Simulation summary

formula & space group & system & functional & remark & result \\
\hline
reaction AlH3(N(CH3)3)* → AlH2(N(CH3)3)* + H* on Al-terminated RuAl(100) precovered with 13.0 F per nm² & - & simulation cell of 1.07 nm² in the surface plane & r²SCAN+rVV10//rev-vdW-DF2 & the same calculation in rev-vdW-DF2 missed its lab check on clean surfaces' barriers; the surface itself rearranges; the layer rearranges into a higher form than its reference, and a lower one may exist; no saddle, as the path falls straight to the products; the top lies below the separated reactants or products & energy of the proposed path's top relative to the gas-phase reactant -2.70 eV \\
aluminum & Fm$\bar{3}$m, No. 225 & Os diffusion by exchange with a vacancy, occupying the Al lattice site, associated with a missing Al atom & PBEsol on r²SCAN geometries & not checked against measurements & migration barrier (in all three dimensions) 2.11 eV; top of the highest hop in which the guest moves (above the lowest guest-vacancy pair) 2.11 eV; solute-vacancy binding energy (positive if they attract) -0.05 eV \\
the gas-phase protolysis Cu(hfac)(vtms) + N2H4 → Cu(NH2NH)(vtms) + Hhfac & - & Hhfac: hexafluoroacetylacetone (enol), hfac: hexafluoroacetylacetonate, vtms: vinyltrimethylsilane, SiC5H12 & r²SCAN-D4//ωB97X-D3(BJ) & the same calculation in ωB97M-V missed its lab check on transition metals' reaction enthalpies & reaction enthalpy at 298 K 156.2 kJ/mol \\
cubic lanthana & Ia$\bar{3}$, No. 206 & W interstitial, chemical potentials referenced to the elemental phases & rev-vdW-DF2 with HSE06 band edges & a lower state may be missing; not checked against measurements & formation energy with Fermi level in mid gap 3.27 eV; most stable charge with Fermi level in mid gap 3 e \\
amorphous oxide of Ga and Zn in the atomic ratio 1:2 & - & O atom (bonded to 1 Ga and 2 Zn; to 1 Ga and 3 Zn without the defect; 2.87 Å from the defect) at an O vacancy holding two H (charge 0; as two H on metals; the missing O was bonded to 1 Ga and 3 Zn; nearest metals Zn at 2.0 Å, Ga at 2.2 Å, Zn at 2.3 Å, Zn at 2.3 Å and Ga at 3.3 Å) & LAK on r²SCAN geometries & such values missed their lab check; a learned potential made the glass & quadrupole coupling C_Q of ¹⁷O 4.31 MHz \\
corundum-type gallium(III) oxide & - & Na substitutional on Ga & HSE06 & a further charge may be stable & highest stable charge 2 e \\
the aqueous cleavage of the Si-Si bond of Si(SiH3)(OH)2-SiH3 (a cluster model of silicon) by F⁻ & - & 6 further explicit waters, etchant at 1 mol/L, associative path & B3LYP-D4/C-PCM & this method missed its lab check & Gibbs energy rise at 25 °C (between the two points that set ωB97M-V's barrier) 52.6 kJ/mol \\
gaseous Mo(PhEt)(CO)3 & - & name: tricarbonyl(ethylbenzene)molybdenum & G0W0@ωB97X-D3(BJ)//ωB97X-D3(BJ) & not checked against measurements & binding energy of occupied level 1 (counted from the highest, with levels of like energy grouped) 7.2 eV; binding energy of occupied level 2 (counted from the highest, with levels of like energy grouped) 10.6 eV; binding energy of occupied level 3 (counted from the highest, with levels of like energy grouped) 10.9 eV; binding energy of occupied level 4 (counted from the highest, with levels of like energy grouped) 12.6 eV; binding energy of occupied level 5 (counted from the highest, with levels of like energy grouped) 12.8 eV; binding energy of occupied level 6 (counted from the highest, with levels of like energy grouped) 12.8 eV \\
OH adsorbed on low-cristobalite SiO$_2$(101) with a surface Si–H density of 4.9 nm⁻² & - & molecular adsorbate, areal density 0.61 nm⁻² & r²SCAN+rVV10 & at best metastable, as a reacted form is lower in r2SCAN+rVV10 & deformation energy of the surface 0.01 eV; deformation energy of the adsorbate 0.00 eV; interaction energy of the deformed adsorbate and surface -0.15 eV; nonlocal dispersion term of the adsorption energy -0.06 eV; zero-point energy change on adsorption 0.03 eV; highest harmonic wavenumber of the adsorbate 3674 cm-1 \\
OH-covered monoclinic HfO$_2$($\bar{1}$11) (2.3 terminal OH nm⁻², 2.3 bridging OH nm⁻²) & - & band of the scissor of CH2 bonded to Al and C (2 modes per cell) at the reacting site after the step O-H* + AlEt3 → O-AlEt2* + C2H6, lateral cell size 1.3 nm² & r²SCAN+rVV10 & not checked against measurements; the product may have lower forms & infrared intensity (per cell, field normal to the surface) 4.8 km/mol \\
amorphous HfO2 on amorphous In3GaZn2O8 & - & O atom (bonded to 1 H at 0.96 Å, 1 Zn at 2.04 Å, 1 Hf at 2.16 Å and 1 In at 2.28 Å; bonded to the added H; 1.2 Å into the amorphous In3GaZn2O8 from the interface) at an O vacancy with added NH (charge +2; 0.4 Å into the amorphous In3GaZn2O8 from the interface) in a stack & PBEsol ΔSCF on HSE06 geometries & atoms' shifts narrowly missed their lab check; one small model of the interface; includes a wider rearrangement of the stack; the passivant doesn't stay bonded at the defect; a lower structure may be missing & core-level O 1s binding-energy shift (relative to the same atom without the defect) 2.08 eV; initial-state part of the O 1s shift (relative to the same atom without the defect) 1.27 eV; final-state (screening) part of the O 1s shift (relative to the same atom without the defect) 0.81 eV \\
dissociation of adsorbed (CH3)2NNH2 into adsorbed CH3N(CH2)NH2 and H on Br-precovered Mo(110) (5.3 Br atoms per nm²) & - & supercell area of 1.12 nm² & harmonic transition-state theory on r²SCAN+rVV10//rev-vdW-DF2 & the same calculation in rev-vdW-DF2 missed its lab check on clean surfaces' barriers; any barrier to entering the layer is left out; may be too fast, as any rise to the separated fragments isn't counted & log10 of the reaction probability per collision from the gas (300 °C, if the layer doesn't block it) 0.0 \\
α-beryllia & - & Fe substitutional on Be & r²SCAN with HSE06 band edges & less sure for a partly filled d or f shell; an unsure finite-size correction; the host's gap may be too narrow; this method missed its lab check & transition level above valence band (-2/-3) 9.17 eV; transition level below conduction band (-2/-3) 0.39 eV \\
the aqueous oxidation of the Si-Ge bond of SiH3-GeH3 (a cluster model of SiGe) by H2O2 with HF & - & 3 further explicit waters, etchant at 1 mol/L, its parts already together, multistep oxidation & ωB97M-V/C-PCM//B3LYP-D4 & this method missed its lab check & Gibbs energy of the reactant complex relative to the separated reactants (25 °C) 34.2 kJ/mol; Gibbs energy of the intermediate relative to the separated reactants (adduct, 25 °C) 114.5 kJ/mol; Gibbs energy of the second transition state relative to the separated reactants (Ge-O forms, Si-Ge breaks, O-O breaks and 2 H transfers, 25 °C) 138.8 kJ/mol; Gibbs energy of the product complex relative to the separated reactants (25 °C) -402.6 kJ/mol \\
Al$_2$Sc & Fd$\bar{3}$m, No. 227 & anti-site disordering, LRO parameter 0.01, ordered = 1, random = 0, no phonons, orientation-averaged & r²SCAN + Kubo-Greenwood on PBEsol geometries & not checked against measurements; the lattice partly rebuilt itself on relaxing; a cell changed shape, which a film might not allow & residual resistivity 137 μΩ cm \\
bare CoSi2(111), ending in a Si-Co-Si trilayer & - & recoil ejection of Si from the surface, kick along the outward normal to the Si atom, which has 3 Si-Si and 3 Si-Co bonds to the surface and is outermost, 1.10 nm² cell at 0 K, one trajectory after a recoil of 6.962 eV & r²SCAN molecular dynamics & - & greatest force pulling the Si back 2.83 eV/Å; rise of the Si at the greatest force 1.34 Å; angle of its flight from the normal (as the Si comes clear) 1 degrees; kinetic energy of its lateral motion (as the Si comes clear) 0.00 eV; kinetic energy of the slab (as the Si comes clear) 0.09 eV; largest displacement in the slab (as the Si comes clear) 0.37 Å \\
amorphous Ga-Zn oxide (Ga:Zn = 1:1) & - & Zn atom (bonded to 3 O; 3.67 Å from the defect) at an O vacancy (charge 0; the missing O was bonded to 2 Ga and 1 Zn; nearest metals Ga at 1.5 Å, Ga at 1.6 Å, Zn at 2.3 Å, Zn at 3.3 Å and Ga at 3.6 Å) & LAK on r²SCAN geometries & such values missed their lab check; a learned potential made the glass & quadrupole coupling C_Q of ⁶⁷Zn 56.8 MHz \\
elementary step cyclo[CH$_2$CH$_2$CH$_2$CH$_2$CH$_2$CH$_2$CHCH]* → cyclo[CH$_2$CH$_2$CH$_2$CHCH$_2$CH$_2$CHCH]* + H* on η2-phase CuAl(001) with mixed Al/Cu termination (lattice setting b < c < a) & - & - & r²SCAN+rVV10//rev-vdW-DF2 & not checked against measurements & reaction energy (each species adsorbed separately) 0.55 eV \\
amorphous multicomponent oxide with In, Ga and Zn cations in a mole ratio of 4:2:3 & - & O atom (bonded to 2 In, 1 Ga and 1 Zn; to 2 In and 1 Ga without the defect; 3.13 Å from the defect) at an O vacancy holding two H (charge 0; as two H on metals; the missing O was bonded to 1 In, 1 Ga and 2 Zn; nearest metals Ga at 1.6 Å, Zn at 1.9 Å, In at 2.5 Å, Zn at 2.7 Å and Zn at 3.4 Å) & r2SCAN & such values missed their lab check; a learned potential made the glass & quadrupole coupling C_Q of ¹⁷O 2.65 MHz; field-gradient asymmetry η 0.79 \\
the reaction PtCl2(CO)2* → PtCl(CO)2* + Cl* on Si-terminated PtSi(011) (axes b < a < c) precovered with 5.7 I per nm² & - & 1.58 nm² cell & rev-vdW-DF2 & this method missed its lab check on clean surfaces' barriers; the surface itself rearranges; it may split as it lands; the barrier may be far too high, as the top wasn't joined to the reactant; no saddle, as the path falls straight to the products & energy of the proposed path's top above the adsorbed reactant 0.72 eV \\
wurtzite ZnO with Li on 8.33% of the cation sites and Sc on 8.33% of the cation sites & - & stress-free, one quasi-random Zn40Li4Sc4O48 cell, uniform polarization reversal through the layered hexagonal structure & r2SCAN & not checked against measurements & switching barrier 58.6 meV per formula unit; energy of the reversed state relative to the start, with the dopants left in place -0.8 meV per formula unit; spontaneous polarization (half the charge switched along c) 76.8 μC/cm² \\
amorphous oxide of Ga and Zn in the atomic ratio 1:5 & - & Ga atom (bonded to 4 O; 2.63 Å from the defect) at an O vacancy (charge 0; the missing O was bonded to 1 Ga and 3 Zn; nearest metals Zn at 1.5 Å, Zn at 1.6 Å, Zn at 1.6 Å, Ga at 2.6 Å and Zn at 3.2 Å) & r2SCAN & not checked against measurements; a learned potential made the glass; with the core hole its sign may differ & initial-state Ga 1s binding-energy shift (relative to its element's mean in the defect-free film) -0.23 eV; initial-state Ga 1s binding-energy shift (relative to the same atom without the defect) -0.12 eV \\
the gas-phase dissociative ionization e⁻ + As(NH2)(NHtBu)2 → As(NHtBu)2⁺ + NH2 + 2 e⁻ & - & - & r²SCAN-D4//ωB97X-D3(BJ) & not checked against measurements & thermochemical threshold energy at 0 K 8.26 eV \\
Sc migration along the hcp Ru (10$\bar{1}$1)[1$\bar{2}$10] symmetric tilt GB & - & - & PBEsol & the same calculation in r2SCAN missed its lab check & migration barrier of the pair of substitutional Sc and a vacancy on Ru sites (along [1-210]) 2.12 eV; migration barrier of the pair of substitutional Sc and a vacancy on Ru sites (along [10-1-2]) 3.01 eV \\